{"formula": "Ca(SO₄)(OH)(H₂O)₅⁻ (aq)", "case": "distorted pentagonal bipyramidal, singlet, ligand bound by 1 sulfuryl O; ligand, in any protonation state: sulfate", "xc": "B3LYP-D4/C-PCM with no outer waters", "r(Ca–O_sulfuryl) [Å]": 2.347, "minimum Ca–O(H2O) bond distance [Å]": 2.400, "longest Ca–O(H2O) bond [Å]": 2.521, "Ca–O(hydroxo) bond length [Å]": 2.417}